Calculated properties

formula  case  functional  remark  result
RhCl(PF₃)₂ on CH₃-precovered Rh(211) (7.9 CH₃/nm²)  simulation cell of 1.78 nm² in the surface plane  rev-vdW-DF2  the layer rearranges into a higher form than its reference, and a lower one may exist; a pose with a barely broken bond is lower; an adsorbed state may be short-lived; the search may have missed a lower arrangement of the layer  net Bader charge on the adsorbate -0.42 e; work function change on adsorption 0.25 eV; highest harmonic wavenumber of the adsorbate 817 cm-1
CH2CH(CH2)NC(CH3)NC(CH2)CH2 adsorbed on Al-terminated NiAl(100)  -  rev-vdW-DF2  -  net Bader charge on the adsorbate -3.20 e; work function change on adsorption (one adsorbate per 1.49 nm²) -0.73 eV; highest harmonic wavenumber of the adsorbate 3067 cm-1
NH₂NH on C₂H₅-precovered Ru(101̄5) (5.9 C₂H₅/nm²)  simulation cell of 1.35 nm² in the surface plane  rev-vdW-DF2  the layer rearranges into a higher form than its reference, and a lower one may exist; the layer has a lower arrangement that the search missed; the search may have missed a lower arrangement of the layer  net Bader charge on the adsorbate -0.32 e; work function change on adsorption -0.46 eV; highest harmonic wavenumber of the adsorbate 3318 cm-1
CH₃CHI on Mo(110) precovered with 1.7 ethylbenzene molecules per nm²  1.75 nm² cell, PhEt: ethylbenzene  rev-vdW-DF2  an adsorbed state may be short-lived; the search may have missed a lower arrangement of the layer  net Bader charge on the adsorbate -0.47 e; work function change on adsorption 0.18 eV; highest harmonic wavenumber of the adsorbate 2970 cm-1
TiCpCl3 adsorbed on Si-terminated C54-TiSi2(111) precovered with 5.1 I per nm²  simulation cell of 1.36 nm² in the surface plane  rev-vdW-DF2  -  net Bader charge on the adsorbate -0.06 e; work function change on adsorption -0.43 eV; highest harmonic wavenumber of the adsorbate 3165 cm-1
Ir(cyclo[CCHCHCHCH]) adsorbed on Si-terminated IrSi(011) (axes b < a < c) precovered with 15.3 Si per nm²  1.57 nm² cell  rev-vdW-DF2  an adsorbed state may be short-lived; the layer is metastable  net Bader charge on the adsorbate -1.95 e; work function change on adsorption -0.48 eV; highest harmonic wavenumber of the adsorbate 3155 cm-1
Cu(cyclo[CH2CH2CHCHCH2CHCHCH])(hfac) adsorbed on Al/Cu-terminated η2-CuAl(001) (axes b < c < a)  hfac: hexafluoroacetylacetonate  rev-vdW-DF2  close to its periodic image, so may depend on the cell's size  net Bader charge on the adsorbate -2.81 e; work function change on adsorption (one adsorbate per 1.48 nm²) 0.23 eV; highest harmonic wavenumber of the adsorbate 3094 cm-1
GaMe3 adsorbed on AlN(10-10), with one NH2 on each top Al and one H on each top N  molecularly adsorbed at 1.08 per nm²  r²SCAN+rVV10  -  net Bader charge on the adsorbate -0.11 e; vacuum level shift on adsorption 0.97 eV